First-principles data

amorphous Si87Al7Ca6 oxynitride with 76% N
functional: DFT-r2SCAN
remark: a learned potential made the glass
static k value: 8.583

amorphous titanium zinc tantalum oxide (Zn/(Ti+Zn+Ta) = 0.17, Ta/(Ti+Zn+Ta) = 0.07)
functional: DFT-r2SCAN
remark: a learned potential made the glass
static k value: 31.343

amorphous Si38C33N29 at 2.188 g/cm³
functional: DFT-r2SCAN
remark: a learned potential made the glass
static k value: 9.374

amorphous Ge–As–Se (14 at.% Ge, 18 at.% As and 68 at.% Se)
functional: DFT-r2SCAN
remark: a learned potential made the glass
static k value: 8.595

amorphous Si-Al-O-N (cation ratio Si:Al = 59:41, N/(N+O) = 0.47)
functional: DFT-r2SCAN
remark: a learned potential made the glass
static k value: 8.020

amorphous indium silicon oxide (Si/(In+Si) = 0.21)
functional: DFT-r2SCAN
remark: a learned potential made the glass
static k value: 13.847

amorphous Si64Al25B6P5 oxide
functional: DFT-r2SCAN
remark: a learned potential made the glass
static k value: 4.513

amorphous In90Zn10 oxide
functional: DFT-r2SCAN
remark: a learned potential made the glass
static k value: 15.543

amorphous SiLaBOx (Si:La:B = 51:34:15)
functional: DFT-r2SCAN
remark: a learned potential made the glass
static k value: 11.077

amorphous Si63Al37 oxynitride with 43% N
functional: DFT-r2SCAN
remark: a learned potential made the glass
static k value: 7.431

amorphous Al-Y-Si-O-N (cation ratio Al:Y:Si = 45:37:18, N/(N+O) = 0.31)
functional: DFT-r2SCAN
remark: a learned potential made the glass
static k value: 12.065

amorphous Ge–Te–Se (28 at.% Ge, 17 at.% Te and 55 at.% Se)
functional: DFT-r2SCAN
remark: a learned potential made the glass
static k value: 10.790

amorphous hafnium zirconium titanium oxide (Hf0.76Zr0.14Ti0.1O2)
functional: DFT-r2SCAN
remark: a learned potential made the glass
static k value: 19.968

amorphous Ge–Te–Se–S (29 at.% Ge, 31 at.% Te, 16 at.% Se and 24 at.% S)
functional: DFT-r2SCAN
remark: a learned potential made the glass
static k value: 13.427

amorphous HfZrTaOx (Hf:Zr:Ta = 73:22:5)
functional: DFT-r2SCAN
remark: a learned potential made the glass
static k value: 20.476

amorphous silicon zinc oxide (Zn/(Si+Zn) = 0.17)
functional: DFT-r2SCAN
remark: a learned potential made the glass
static k value: 4.983

amorphous SnInSiGaOx (Sn:In:Si:Ga = 50:18:18:14)
functional: DFT-r2SCAN
remark: a learned potential made the glass
static k value: 12.106

amorphous In62Sn38 oxide
functional: DFT-r2SCAN
remark: a learned potential made the glass
static k value: 15.357

amorphous SnSiGaOx (Sn:Si:Ga = 64:24:12)
functional: DFT-r2SCAN
remark: a learned potential made the glass
static k value: 11.218

amorphous Hf-Mg-O-N (cation ratio Hf:Mg = 90:10, N/(N+O) = 0.15)
functional: DFT-r2SCAN
remark: a learned potential made the glass
static k value: 20.563

amorphous TiAlOx (Ti:Al = 73:27)
functional: DFT-r2SCAN
remark: a learned potential made the glass
static k value: 26.034

amorphous Sn77Zn23 oxide
functional: DFT-r2SCAN
remark: a learned potential made the glass
static k value: 14.679

amorphous ZrAlOx (Zr:Al = 57:43)
functional: DFT-r2SCAN
remark: a learned potential made the glass
static k value: 17.565

amorphous Si0.588N0.412:H (15 at.% H, ρ = 2.273 g/cm³)
functional: DFT-r2SCAN
remark: a learned potential made the glass
static k value: 9.184

amorphous Al85La15 oxide
functional: DFT-r2SCAN
remark: a learned potential made the glass
static k value: 10.982

amorphous zirconium barium oxide (Ba/(Zr+Ba) = 0.08)
functional: DFT-r2SCAN
remark: a learned potential made the glass
static k value: 22.833

amorphous Hf71Y29 oxide
functional: DFT-r2SCAN
remark: a learned potential made the glass
static k value: 20.415

amorphous ZnSnMgOx (Zn:Sn:Mg = 74:14:12)
functional: DFT-r2SCAN
remark: a learned potential made the glass
static k value: 12.854

amorphous Sn43Zn34Ga23 oxide
functional: DFT-r2SCAN
remark: a learned potential made the glass
static k value: 12.917

amorphous Ge–As–Sb–Se (5 at.% Ge, 14 at.% As, 28 at.% Sb and 53 at.% Se)
functional: DFT-r2SCAN
remark: a learned potential made the glass
static k value: 19.834

amorphous In-Sn-Ga-O (cation ratio In:Sn:Ga = 45:29:26)
functional: DFT-r2SCAN
remark: a learned potential made the glass
static k value: 16.098

amorphous Sn-Ga-In-O (cation ratio Sn:Ga:In = 54:30:16)
functional: DFT-r2SCAN
remark: a learned potential made the glass
static k value: 13.950